Calculated properties

When the (100) facet of TaCo5 (No. 65) (5.3 Å slab) is calculated with r2SCAN+rVV10, the D(E) averaged from about 0.2 eV below to about 0.2 eV above E_F is 0.761 states/eV per atom, the near-E_F spin polarization is -30.44 % and the largest on-site spin moment is 1.981 μB.

When CaCu2As2 (No. 129) is calculated with WC (remark: doubtful: it includes the strain energy of another functional's geometry), the ΔH_f is -0.51 eV atom⁻¹.

We ran DFT (PBEsol) on a 2D sheet of In2S3 and found that its electron affinity is 4.88 eV.

We ran hybrid DFT (HSE06) on the (110) surface of Cs2KCrBr6 (Fm-3m) (15.7 Å film) and found that its largest on-site spin moment is 3.023 μB.